r2SCAN on r2SCAN+rVV10 geometries run on pristine Rh(111), surface Rh atom (bonded to 9 Rh, and to Zn of the adsorbate; level with the adsorbate-free surface's top heavy atom; one of 3 alike) beside reacted ZnMe2 (split into CH3Zn (on Rh) and CH3 (on Rh)), at a coverage of 1.01/nm² (remark: other products may be lower) finished: net Bader charge of the rhodium atom in the ground state = -0.14 e, net Bader charge of the core-ionized rhodium atom, core-hole charge included = -0.23 e